Calculated properties

* V$_4$SeS$_7$ (P3m1, no. 156): MACE-MPA-0 (machine-learned potential) (remark: doubtful: it includes the strain energy of another functional's geometry) excess enthalpy over a mechanical mixture of P-3m1 VSe$_2$ and P-3m1 VS$_2$ -1.523 meV/atom